a free-standing (112) film of 8 cation layers cut from tetragonal (P42/nmc) Hf0.5Zr0.5O2, indexed on a 3.6 × 3.6 × 5.2 Å cell, Hf and Zr in alternate planes, with 2 H2O taken up on each face per 37 Å² cell by r²SCAN+rVV10 (remark: not checked against measurements; it may have no barrier to the lower form; only metastable) -> mean interplanar spacing of cation planes 1 and 2 over both film surfaces, indexed from each surface inwards 1.654 Å, mean interplanar spacing of cation planes 2 and 3 over both film surfaces, indexed from each surface inwards 1.875 Å, mean interplanar spacing of cation planes 3 and 4 over both film surfaces, indexed from each surface inwards 1.829 Å, mean interplanar spacing of cation planes 4 and 5 over both film surfaces, indexed from each surface inwards 1.757 Å